DFT results

wurtzite GaN, zinc substituting for gallium complexed with zinc substituting for gallium, in its lowest form at each charge / HSE06 (remark: not checked against measurements) / min eig(Pij), elastic dipole tensor, q = -1, EF − E_VBM = 0 (positive for expansion): -0.3 eV / intermediate principal double-force moment of the defect (elastic dipole, positive = expansive), charge -1, Fermi level at the top of the valence band: 5.9 eV / maximum principal elastic dipole, charge -1, EF − E_VBM = 0 (positive for expansion): 8.5 eV
polar orthorhombic HfO2 [Pca21], nitrogen substituting for oxygen complexed with strontium substituting for hafnium, in its lowest form at each charge / r2SCAN (remark: not checked against measurements) / min eig(Pij), elastic dipole tensor, q = -1, EF − E_VBM = 0 (positive for expansion): 13.0 eV / intermediate principal double-force moment of the defect (elastic dipole, positive = expansive), charge -1, Fermi level at the top of the valence band: 20.7 eV / maximum principal elastic dipole, charge -1, EF − E_VBM = 0 (positive for expansion): 23.9 eV